tungsten disulfide (WS2), isolated sheet, +3% biaxial strain in its plane
functional: DFT (PBEsol)
elastic strain energy: 27.40 meV per atom
mean normal membrane stress (tension positive): 4.974 N/m

N2SrZn2 (No. 10), +0.8% uniaxial strain along [100]
functional: PET-MAD-S 1.6 (machine-learned potential)
elastic strain energy: 0.314 meV per atom
σ_uniaxial (tensile > 0): 0.852 GPa

α-titanium nitride bromide (No. 59), -1.5% uniaxial strain along [001]
functional: PBE+D3(BJ)
elastic strain energy: 0.516 meV per atom
σ_uniaxial (tensile > 0): -0.526 GPa

Ag2Li2NbO12Ta3 (No. 146), -1.6% biaxial strain in the (0001) plane
functional: PET-OMat-S (machine-learned potential)
elastic strain energy: 3.947 meV per atom
average in-plane normal stress (+ tensile, − compressive): -3.382 GPa

Mo2S3Se5W2 (No. 156), -1.6% biaxial strain in the (0001) plane
functional: PET-OMAD-S+D3(BJ) (machine-learned potential)
elastic strain energy: 7.934 meV per atom
average in-plane normal stress (+ tensile, − compressive): -4.581 GPa

Ti2V2CN (C2/m), -0.5% biaxial strain in the (001) plane
functional: PET-OMAD-S (machine-learned potential)
elastic strain energy: 1.015 meV per atom
average in-plane normal stress (+ tensile, − compressive): -2.724 GPa

BeCd4Te8Zn3 (No. 6), +2% biaxial strain in the (100) plane
functional: PET-MAD-S 1.6 (machine-learned potential)
elastic strain energy: 5.509 meV per atom
average in-plane normal stress (+ tensile, − compressive): 1.413 GPa

zinc metastannate (ZnSnO3) (No. 161), +1.5% uniaxial strain along [0001], other dimensions held
functional: rigid-ion Morse (force field)
elastic strain energy: 2.333 meV per atom
σ_uniaxial (tensile > 0): 4.476 GPa

LiMgSr4 (No. 97), +3% biaxial strain in the (100) plane
functional: MACE-MPA-0 (machine-learned potential)
elastic strain energy: 5.339 meV per atom
average in-plane normal stress (+ tensile, − compressive): 0.637 GPa

ordered Sn0.5Ge0.5S2 (No. 10), +2.25% shear strain between [010] and [001]
functional: PET-OMat-S+D3(BJ) (machine-learned potential)
elastic strain energy: 1.581 meV per atom
τ_shear: 1.040 GPa

ordered ZnS0.5Te0.5 (No. 156), -0.75% biaxial strain in the (11-20) plane
functional: Stillinger-Weber (force field)
elastic strain energy: 1.249 meV per atom
average in-plane normal stress (+ tensile, − compressive): -1.100 GPa

O6Si2Ti (No. 21), -2.25% biaxial strain in the (100) plane
functional: rigid-ion Morse (force field)
elastic strain energy: 8.428 meV per atom
average in-plane normal stress (+ tensile, − compressive): -3.847 GPa

RuFe3C4 (R3), -2.25% biaxial strain in the (11-20) plane, other dimensions held
functional: AM05
remark: doubtful: it includes the strain energy of another functional's geometry
elastic strain energy: 16.02 meV per atom

CdZnO2 (P3m1), +1.5% biaxial strain in the (0001) plane
functional: MACE-MPA-0 (machine-learned potential)
elastic strain energy: 2.857 meV per atom
average in-plane normal stress (+ tensile, − compressive): 2.056 GPa

S4SnSr2 (No. 40), +1.2% biaxial strain in the (010) plane
functional: MACE-MPA-0 (machine-learned potential)
elastic strain energy: 1.774 meV per atom
average in-plane normal stress (+ tensile, − compressive): 0.840 GPa

MoN3Zr2 (No. 164), +2% biaxial strain in the (0001) plane, other dimensions held
functional: PET-OMAD-S (machine-learned potential)
elastic strain energy: 15.81 meV per atom
average in-plane normal stress (+ tensile, − compressive): 10.87 GPa

B2 RuTi (No. 221), -0.8% biaxial strain in the (110) plane
functional: SevenNet-l3i5 (machine-learned potential)
elastic strain energy: 1.699 meV per atom
average in-plane normal stress (+ tensile, − compressive): -2.337 GPa

AlIn2N7Sc4 (No. 160), -0.75% uniaxial strain along [0001]
functional: PET-OMat-S (machine-learned potential)
elastic strain energy: 0.706 meV per atom
σ_uniaxial (tensile > 0): -2.581 GPa

SiGe (P21/m), -1.2% biaxial strain in the (001) plane
functional: GFN1-xTB (tight binding)
elastic strain energy: 3.190 meV per atom
average in-plane normal stress (+ tensile, − compressive): -1.849 GPa

Al2Ga2InN5 (No. 160), +1% biaxial strain in the (0001) plane
functional: DFT-LDA
elastic strain energy: 3.287 meV per atom
average in-plane normal stress (+ tensile, − compressive): 5.759 GPa

Ba2ScTaO6 (Pmm2), +3% uniaxial strain along [100]
functional: DFT (r2SCAN)
elastic strain energy: 9.722 meV per atom
σ_uniaxial (tensile > 0): 7.331 GPa

D0a Ni3Ta, -2.4% uniaxial strain along [010]
functional: EAM (force field)
elastic strain energy: 6.711 meV per atom
σ_uniaxial (tensile > 0): -7.741 GPa

ordered LiCl0.75Br0.25 (No. 12), -2.4% biaxial strain in the (010) plane
functional: PET-OMat-S+D3(BJ) (machine-learned potential)
elastic strain energy: 4.811 meV per atom
average in-plane normal stress (+ tensile, − compressive): -2.004 GPa

O8SiSn6 (No. 186), -1.6% biaxial strain in the (0001) plane
functional: SevenNet-l3i5 (machine-learned potential)
elastic strain energy: 2.199 meV per atom
average in-plane normal stress (+ tensile, − compressive): -1.205 GPa